Relaxed structures from a DFT study of Fe on Ge's site at the perfect screw dislocation in Ge (Fd-3m)

They can include metastable forms and reference structures, such as a clean host or a free molecule. Learned potentials proposed many of the starting structures, and made any amorphous part.

The defect in the dipole's cell (FeGe575, net moment 2.2 μB), relaxed in r2SCAN:
576
Lattice="21.2816 -19.7002 2.0054 20.7081 19.7002 -2.014 0 0 16.0607" pbc="T T T"
Ge 30.181 10.237 -0.99
Ge 27.843 9.471 -0.765
Ge 13.867 6.907 -0.66
Ge 13.87 9.367 -0.729
Ge 25.531 6.191 -0.552
Ge 16.185 10.215 -0.588
Ge 23.176 10.285 -0.564
Ge 16.181 12.68 -0.56
Ge 25.487 13.589 -0.605
Ge 18.555 6.142 -0.488
Ge 20.87 6.984 -0.475
Ge 20.858 9.445 -0.524
Ge 23.166 12.749 -0.516
Ge 18.498 13.516 -0.479
Ge 18.589 3.682 -0.339
Ge 18.47 15.976 -0.346
Ge 20.777 16.826 -0.319
Ge 20.71 19.283 -0.063
Ge 16.447 0.379 -0.03
Ge 40.8 0.408 -0.004
Ge 14.189 -0.475 0.051
Ge 5.836 0.47 0.085
Ge 30.092 0.518 0.304
Ge 35.914 3.574 0.329
Ge 25.752 -3.666 0.413
Ge 14.114 -2.94 0.377
Ge 5.714 2.92 0.375
Ge 28.071 -2.824 0.556
Ge 8.047 3.672 0.629
Ge 11.835 -3.878 0.671
Fe 33.702 2.643 0.697
Ge 8.047 6.152 0.733
Ge 11.827 -6.3 0.753
Ge 30.461 -6.962 0.867
Ge 31.378 6.942 0.915
Ge 10.36 9.425 1.007
Ge 31.365 9.41 0.962
Ge 9.475 -6.997 1.091
Ge 10.361 6.956 1.09
Ge 32.777 -6.152 1.216
Ge 29.014 6.264 1.23
Ge 12.696 10.203 1.23
Ge 32.762 -3.667 1.306
Ge 29.014 3.843 1.331
Ge 26.681 10.285 1.292
Ge 26.675 12.754 1.349
Ge 7.064 -2.777 1.44
Ge 12.754 2.799 1.405
Ge 15.051 6.109 1.396
Ge 17.361 9.408 1.436
Ge 24.353 9.47 1.426
Ge 14.998 13.527 1.417
Ge 35.067 -2.835 1.537
Ge 22.045 6.168 1.54
Ge 17.37 6.947 1.491
Ge 24.362 7.008 1.464
Ge 19.678 10.247 1.482
Ge 19.666 12.707 1.522
Ge 21.981 13.548 1.515
Ge 4.749 -3.641 1.562
Ge 26.723 2.915 1.603
Ge 15.072 3.646 1.551
Ge 10.755 -0.569 1.677
Ge 19.765 2.858 1.704
Ge 22.073 3.707 1.683
Ge 21.947 16.006 1.657
Ge 34.926 -0.333 1.798
Ge 26.642 0.451 1.922
Ge 17.541 -0.454 2.038
Ge 24.382 -0.399 2.001
Ge 2.286 0.439 1.984
Ge 12.971 0.37 1.966
Ge 19.843 0.402 1.986
Ge 37.283 0.41 1.965
Ge 6.975 -0.341 2.115
Ge 20.027 -16.835 2.272
Ge 22.337 -15.986 2.296
Ge 22.237 -3.698 2.306
Ge 17.594 -2.912 2.282
Ge 37.192 2.863 2.299
Ge 22.319 -13.526 2.435
Ge 19.954 -7.001 2.443
Ge 15.287 -3.758 2.387
Ge 24.544 -2.846 2.35
Ge 4.541 3.74 2.387
Ge 17.651 -12.768 2.482
Ge 24.634 -12.686 2.512
Ge 17.646 -10.307 2.535
Ge 24.633 -10.225 2.547
Ge 19.964 -9.462 2.488
Ge 15.3 -6.216 2.529
Ge 22.269 -6.158 2.453
Ge 15.347 -13.656 2.58
Ge 26.955 -6.921 2.621
Ge 10.625 -2.895 2.617
Ge 32.508 3.649 2.628
Ge 12.987 -9.505 2.745
Ge 26.95 -9.38 2.686
Ge 12.988 -7.052 2.747
Ge 29.308 -3.65 2.693
Ge 29.293 -6.123 2.813
Ge 9.202 3.008 2.763
Ge 32.524 6.096 2.876
Ge 9.104 0.597 3.048
Ge 30.098 0.621 2.952
Ge 30.18 10.255 3.028
Ge 33.977 -7.04 3.222
Ge 8.3 -6.136 3.167
Ge 11.55 6.117 3.168
Ge 8.315 -3.659 3.285
Ge 31.619 -2.878 3.346
Ge 30.202 3.032 3.286
Ge 11.555 3.645 3.315
Ge 27.852 7.012 3.297
Ge 13.863 9.405 3.29
Ge 27.848 9.474 3.28
Ge 13.874 6.937 3.36
Ge 16.185 10.233 3.419
Ge 23.174 10.276 3.447
Ge 16.171 12.699 3.441
Ge 25.484 13.576 3.396
Ge 36.256 -3.697 3.542
Ge 18.548 6.133 3.523
Ge 25.529 6.198 3.471
Ge 20.865 6.976 3.535
Ge 20.855 9.437 3.487
Ge 23.165 12.738 3.494
Ge 18.491 13.526 3.533
Ge 3.543 -2.837 3.628
Ge 16.265 2.818 3.619
Ge 25.548 3.739 3.603
Ge 38.578 -2.892 3.676
Ge 23.241 2.893 3.715
Ge 18.578 3.672 3.671
Ge 18.462 15.987 3.666
Ge 20.771 16.831 3.697
Ge 38.519 -0.433 3.913
Ge 27.976 -0.337 3.878
Ge 3.378 -0.392 3.981
Ge 21.005 -0.421 4.025
Ge 16.309 0.371 3.992
Ge 23.289 0.437 3.995
Ge 33.952 0.433 3.998
Ge 40.825 0.409 3.978
Ge 20.689 19.286 3.976
Ge 13.99 -0.491 4.101
Ge 5.636 0.457 4.064
Ge 23.517 -16.807 4.275
Ge 18.824 -16.018 4.303
Ge 18.763 -3.733 4.306
Ge 21.069 -2.878 4.282
Ge 31.757 -0.555 4.295
Ge 18.787 -6.192 4.444
Ge 25.744 -3.641 4.425
Ge 14.111 -2.94 4.391
Ge 5.712 2.921 4.39
Ge 36.037 3.644 4.416
Ge 18.832 -13.562 4.464
Ge 25.807 -13.503 4.522
Ge 21.149 -12.72 4.454
Ge 21.14 -10.259 4.498
Ge 23.459 -9.418 4.539
Ge 16.473 -7.034 4.523
Ge 23.453 -6.954 4.486
Ge 28.058 -2.775 4.541
Ge 14.15 -12.807 4.625
Ge 16.474 -9.495 4.558
Ge 25.773 -6.109 4.582
Ge 11.779 -3.692 4.647
Ge 33.69 2.856 4.584
Ge 28.128 -12.686 4.695
Ge 14.161 -10.349 4.7
Ge 28.129 -10.228 4.71
Ge 7.991 3.859 4.684
Ge 11.781 -6.172 4.754
Ge 8.002 6.279 4.763
Ge 30.466 -6.983 4.889
Ge 31.35 6.972 4.92
Ge 30.458 -9.444 4.964
Ge 10.364 9.429 5.024
Ge 31.351 9.428 4.988
Ge 9.467 -6.976 5.115
Ge 10.357 6.968 5.098
Ge 32.82 -6.288 5.218
Ge 32.828 -3.866 5.29
Ge 29.039 6.155 5.267
Ge 12.693 10.214 5.275
Ge 26.661 10.312 5.305
Ge 7.074 -2.82 5.42
Ge 29.021 3.675 5.382
Ge 15.051 6.094 5.408
Ge 17.36 9.409 5.443
Ge 24.345 9.471 5.443
Ge 26.658 12.768 5.37
Ge 12.766 2.761 5.452
Ge 17.37 6.943 5.504
Ge 24.351 7.01 5.481
Ge 19.682 10.246 5.493
Ge 19.67 12.708 5.53
Ge 15.012 13.493 5.454
Ge 21.989 13.551 5.525
Ge 4.755 -3.663 5.561
Ge 35.104 -2.916 5.576
Ge 26.699 2.921 5.629
Ge 15.083 3.625 5.571
Ge 22.036 6.173 5.556
Ge 9.072 0.55 5.689
Ge 19.756 2.861 5.716
Ge 22.063 3.714 5.696
Ge 21.958 16.012 5.665
Ge 35.178 -0.451 5.893
Ge 26.829 0.471 5.902
Ge 17.536 -0.456 6.004
Ge 6.856 -0.391 5.978
Ge 24.512 -0.389 6.009
Ge 2.283 0.436 6.05
Ge 19.819 0.404 5.974
Ge 37.44 0.384 5.994
Ge 12.854 0.325 6.13
Ge 20.024 -16.837 6.268
Ge 22.338 -15.993 6.3
Ge 22.247 -3.689 6.326
Ge 17.586 -2.912 6.287
Ge 37.264 2.826 6.344
Ge 22.325 -13.534 6.449
Ge 15.282 -3.762 6.405
Ge 24.558 -2.837 6.376
Ge 4.537 3.738 6.397
Ge 17.651 -12.757 6.497
Ge 24.641 -12.693 6.527
Ge 19.966 -9.455 6.506
Ge 19.959 -6.995 6.462
Ge 15.299 -6.22 6.535
Ge 22.275 -6.15 6.47
Ge 15.331 -13.597 6.599
Ge 17.649 -10.297 6.551
Ge 24.633 -10.233 6.561
Ge 26.95 -6.95 6.628
Ge 9.203 2.874 6.629
Ge 12.978 -9.501 6.726
Ge 26.958 -9.417 6.694
Ge 12.978 -7.041 6.711
Ge 29.269 -3.659 6.673
Ge 32.503 3.648 6.742
Ge 29.273 -6.131 6.819
Ge 10.627 -3.023 6.78
Ge 31.721 -0.607 6.935
Ge 32.519 6.12 6.86
Ge 30.171 10.258 7.048
Ge 10.725 -0.613 7.064
Ge 8.28 -6.131 7.194
Ge 31.622 -3.018 7.215
Ge 11.53 6.109 7.176
Ge 33.974 -7.029 7.289
Ge 8.276 -3.661 7.333
Ge 11.513 3.635 7.298
Ge 27.835 7.032 7.269
Ge 13.871 9.363 7.299
Ge 27.837 9.482 7.269
Ge 30.193 2.889 7.402
Ge 13.868 6.905 7.369
Ge 16.188 10.208 7.438
Ge 25.488 13.588 7.425
Ge 18.555 6.145 7.542
Ge 25.523 6.197 7.482
Ge 20.858 9.446 7.507
Ge 23.177 10.285 7.467
Ge 16.187 12.668 7.464
Ge 23.166 12.749 7.515
Ge 18.501 13.51 7.549
Ge 36.276 -3.75 7.575
Ge 3.565 -2.842 7.633
Ge 16.286 2.828 7.647
Ge 25.531 3.739 7.63
Ge 20.872 6.985 7.557
Ge 38.581 -2.906 7.706
Ge 23.227 2.893 7.726
Ge 18.592 3.685 7.693
Ge 18.476 15.969 7.682
Ge 20.782 16.822 7.709
Ge 33.853 0.332 7.856
Ge 38.53 -0.453 7.989
Ge 3.519 -0.393 8.002
Ge 20.981 -0.42 8.014
Ge 27.852 -0.387 8.032
Ge 16.449 0.381 8
Ge 23.282 0.435 7.963
Ge 40.812 0.405 8.024
Ge 20.719 19.278 7.966
Ge 14.19 -0.474 8.082
Ge 5.838 0.467 8.113
Ge 23.509 -16.805 8.295
Ge 18.863 -16.021 8.32
Ge 18.755 -3.726 8.318
Ge 21.061 -2.876 8.293
Ge 30.068 0.556 8.313
Ge 25.751 -3.663 8.442
Ge 14.115 -2.938 8.407
Ge 5.714 2.918 8.401
Ge 36.074 3.622 8.423
Ge 18.837 -13.564 8.474
Ge 25.81 -13.503 8.546
Ge 21.151 -12.722 8.464
Ge 21.142 -10.263 8.511
Ge 16.465 -7.031 8.54
Ge 23.452 -6.961 8.502
Ge 18.78 -6.187 8.458
Ge 16.471 -9.491 8.574
Ge 23.459 -9.421 8.553
Ge 25.771 -6.126 8.594
Ge 28.069 -2.817 8.585
Ge 33.76 2.758 8.568
Ge 14.147 -12.777 8.651
Ge 14.144 -10.309 8.714
Ge 11.836 -3.877 8.702
Ge 8.046 3.67 8.657
Ge 28.123 -12.666 8.762
Ge 28.125 -10.212 8.755
Ge 11.826 -6.298 8.784
Ge 8.046 6.149 8.762
Ge 30.461 -6.972 8.897
Ge 31.355 6.97 8.939
Ge 30.462 -9.438 8.979
Ge 10.359 9.419 9.037
Ge 31.36 9.43 9.001
Ge 9.471 -6.984 9.127
Ge 10.36 6.952 9.12
Ge 32.776 -6.17 9.247
Ge 32.776 -3.693 9.342
Ge 29 6.279 9.263
Ge 12.696 10.192 9.26
Ge 26.68 10.288 9.329
Ge 12.754 2.8 9.436
Ge 28.993 3.859 9.353
Ge 15.051 6.11 9.427
Ge 26.674 12.757 9.384
Ge 7.065 -2.781 9.472
Ge 17.37 6.948 9.523
Ge 24.364 7.01 9.502
Ge 17.36 9.409 9.468
Ge 24.352 9.472 9.461
Ge 19.679 10.246 9.513
Ge 15.013 13.478 9.459
Ge 21.981 13.547 9.546
Ge 4.748 -3.642 9.592
Ge 35.109 -2.942 9.59
Ge 26.714 2.92 9.636
Ge 15.073 3.647 9.582
Ge 22.046 6.17 9.576
Ge 19.666 12.705 9.555
Ge 10.755 -0.569 9.708
Ge 19.766 2.861 9.741
Ge 22.076 3.709 9.723
Ge 21.947 16.005 9.69
Ge 34.991 -0.496 9.873
Ge 24.378 -0.397 10.03
Ge 2.292 0.437 10.012
Ge 12.971 0.371 9.997
Ge 19.844 0.405 10.018
Ge 37.307 0.371 10.001
Ge 26.636 0.455 9.95
Ge 17.542 -0.452 10.07
Ge 6.974 -0.344 10.146
Ge 20.039 -16.84 10.294
Ge 22.344 -15.986 10.321
Ge 22.236 -3.699 10.336
Ge 17.595 -2.91 10.312
Ge 15.287 -3.756 10.417
Ge 24.541 -2.845 10.38
Ge 37.266 2.82 10.372
Ge 4.544 3.738 10.415
Ge 22.32 -13.527 10.465
Ge 17.655 -12.768 10.51
Ge 24.634 -12.687 10.541
Ge 19.964 -9.463 10.518
Ge 19.954 -7.002 10.473
Ge 22.268 -6.158 10.482
Ge 15.334 -13.609 10.604
Ge 17.646 -10.306 10.563
Ge 24.633 -10.226 10.577
Ge 15.3 -6.214 10.559
Ge 10.624 -2.895 10.649
Ge 26.949 -9.383 10.716
Ge 26.954 -6.924 10.65
Ge 29.308 -3.657 10.716
Ge 32.557 3.63 10.704
Ge 12.987 -9.5 10.776
Ge 12.988 -7.049 10.778
Ge 29.291 -6.129 10.841
Ge 9.2 3.007 10.793
Ge 30.102 0.589 10.947
Ge 32.554 6.098 10.859
Ge 9.103 0.597 11.078
Ge 30.188 10.241 11.077
Ge 8.301 -6.137 11.208
Ge 11.549 6.116 11.2
Ge 33.979 -7.055 11.253
Ge 8.315 -3.66 11.322
Ge 30.211 2.996 11.266
Ge 11.552 3.644 11.345
Ge 27.86 7.013 11.34
Ge 13.863 9.402 11.324
Ge 27.85 9.474 11.317
Ge 31.62 -2.899 11.366
Ge 13.872 6.935 11.392
Ge 25.483 13.577 11.43
Ge 25.536 6.198 11.509
Ge 20.853 9.438 11.52
Ge 16.186 10.223 11.46
Ge 23.172 10.278 11.481
Ge 16.175 12.685 11.49
Ge 23.163 12.739 11.528
Ge 36.285 -3.768 11.59
Ge 25.57 3.739 11.65
Ge 18.547 6.135 11.556
Ge 20.864 6.977 11.568
Ge 18.493 13.52 11.569
Ge 38.588 -2.912 11.711
Ge 3.543 -2.838 11.66
Ge 16.264 2.819 11.651
Ge 18.576 3.673 11.705
Ge 18.464 15.981 11.707
Ge 20.771 16.829 11.732
Ge 23.255 2.893 11.755
Ge 27.976 -0.343 11.898
Ge 38.538 -0.454 11.956
Ge 3.378 -0.393 12.014
Ge 33.976 0.346 12
Ge 16.309 0.371 12.023
Ge 23.294 0.437 12.029
Ge 40.838 0.401 12.01
Ge 20.69 19.284 12.015
Ge 13.989 -0.49 12.132
Ge 21.009 -0.419 12.057
Ge 5.637 0.456 12.096
Ge 23.522 -16.809 12.302
Ge 18.868 -16.03 12.339
Ge 18.765 -3.731 12.336
Ge 21.071 -2.877 12.313
Ge 31.75 -0.581 12.305
Ge 14.111 -2.94 12.422
Ge 5.711 2.921 12.421
Ge 36.096 3.63 12.449
Ge 18.833 -13.569 12.495
Ge 21.149 -12.723 12.483
Ge 21.141 -10.261 12.528
Ge 23.453 -6.955 12.516
Ge 18.789 -6.191 12.475
Ge 25.743 -3.642 12.451
Ge 25.807 -13.505 12.552
Ge 16.479 -9.493 12.589
Ge 23.459 -9.419 12.569
Ge 16.475 -7.032 12.553
Ge 25.772 -6.111 12.611
Ge 28.059 -2.781 12.564
Ge 33.787 2.769 12.586
Ge 14.172 -12.795 12.667
Ge 28.128 -12.689 12.725
Ge 14.165 -10.338 12.732
Ge 28.128 -10.231 12.74
Ge 11.778 -3.691 12.679
Ge 7.99 3.859 12.715
Ge 11.782 -6.172 12.786
Ge 8.001 6.279 12.794
Ge 30.463 -6.988 12.918
Ge 30.456 -9.449 12.993
Ge 31.397 6.889 12.972
Ge 31.375 9.377 13.023
Ge 10.356 6.969 13.13
Ge 10.363 9.431 13.055
Ge 9.472 -6.984 13.157
Ge 32.818 -6.301 13.245
Ge 32.825 -3.883 13.316
Ge 29.062 6.136 13.299
Ge 12.692 10.215 13.307
Ge 26.662 10.31 13.34
Ge 29.109 3.658 13.426
Ge 15.05 6.094 13.44
Ge 26.658 12.767 13.402
Ge 7.073 -2.818 13.454
Ge 12.764 2.76 13.483
Ge 17.369 6.941 13.539
Ge 24.353 7.01 13.514
Ge 17.36 9.406 13.482
Ge 24.346 9.471 13.474
Ge 19.68 10.245 13.527
Ge 15.006 13.502 13.495
Ge 4.754 -3.662 13.595
Ge 35.111 -2.965 13.593
Ge 15.08 3.625 13.602
Ge 22.038 6.172 13.587
Ge 19.67 12.707 13.566
Ge 21.987 13.551 13.559
Ge 9.071 0.55 13.721
Ge 19.757 2.86 13.747
Ge 26.754 2.915 13.668
Ge 22.066 3.713 13.728
Ge 21.957 16.013 13.701
Ge 35.193 -0.516 13.908
Ge 26.848 0.463 13.937
Ge 17.536 -0.457 14.035
Ge 6.856 -0.389 14.011
Ge 24.523 -0.389 14.04
Ge 19.82 0.403 14.005
Ge 37.436 0.382 14.016
Ge 2.284 0.436 14.083
Ge 12.853 0.325 14.161
Ge 20.05 -16.846 14.308
Ge 22.354 -15.996 14.332
Ge 17.586 -2.913 14.318
Ge 15.281 -3.763 14.435
Ge 22.25 -3.688 14.356
Ge 24.563 -2.838 14.407
Ge 37.276 2.825 14.407
Ge 4.539 3.739 14.431
Ge 22.326 -13.536 14.479
Ge 17.657 -12.761 14.53
Ge 19.968 -9.456 14.537
Ge 19.96 -6.995 14.493
Ge 22.277 -6.15 14.5
Ge 15.341 -13.607 14.639
Ge 24.641 -12.695 14.557
Ge 17.651 -10.299 14.582
Ge 24.631 -10.235 14.591
Ge 15.3 -6.222 14.566
Ge 26.956 -9.421 14.724
Ge 12.978 -7.042 14.743
Ge 26.947 -6.955 14.658
Ge 29.261 -3.667 14.697
Ge 9.201 2.875 14.661
Ge 12.984 -9.505 14.761
Ge 29.268 -6.137 14.848
Ge 10.626 -3.023 14.811
Ge 32.668 3.481 14.804
Ge 31.73 -0.628 14.93
Ge 32.58 6.013 14.927
Ge 10.724 -0.613 15.095
Ge 8.28 -6.132 15.226
Ge 31.609 -3.03 15.231
Ge 11.529 6.111 15.207
Ge 33.971 -7.026 15.322
Ge 11.512 3.636 15.329
Ge 27.848 7.018 15.3
Ge 8.276 -3.661 15.366
Ge 30.274 2.843 15.478
Ge 36.264 -3.733 15.622
Ge 38.575 -2.899 15.74
Ge 3.564 -2.84 15.666
Ge 33.833 0.458 15.712
Ge 16.283 2.827 15.676
Ge 25.551 3.733 15.655
Ge 23.238 2.891 15.752
Ge 3.517 -0.391 16.036
Ge 20.984 -0.421 16.044
Ge 38.514 -0.444 16.023
Ge 23.288 0.432 15.993
Ge 27.865 -0.394 16.071
Ge 23.511 -16.805 16.333
Ge 18.871 -16.026 16.347
Ge 18.756 -3.726 16.348
Ge 21.063 -2.877 16.323
Ge 18.838 -13.567 16.51
Ge 21.151 -12.724 16.494
Ge 21.142 -10.264 16.542
Ge 23.451 -6.962 16.532
Ge 18.781 -6.188 16.489
Ge 25.81 -13.501 16.577
Ge 16.474 -9.494 16.606
Ge 23.459 -9.423 16.583
Ge 16.465 -7.032 16.57
Ge 25.77 -6.129 16.625
Ge 14.168 -12.784 16.7
Ge 14.148 -10.314 16.747
Ge 28.124 -12.664 16.793
Ge 28.126 -10.209 16.786
Ge 30.463 -9.432 17.01
